First-principles data

Co<sub>4</sub>PtNi (space group P6/mmm), at 3 GPa; PBEsol+DMFT; largest lasting magnetic moment of any d shell in the paramagnetic regime 1.128 Bohr magnetons; largest instantaneous d-shell magnetic moment 1.727 Bohr magnetons; m*/m<sub>band</sub> 2.794